First-principles data

- MgSiTeO6 (space group P312): the RPA on the rivals' mixture (on r²SCAN's orbitals) energy above the rivals' mixture by the RPA 44 meV per atom
- ordered Hf0.75Zr0.25N (space group Pm-3m): the RPA on the rivals' mixture (on r²SCAN's orbitals) energy above the rivals' mixture by the RPA 47 meV per atom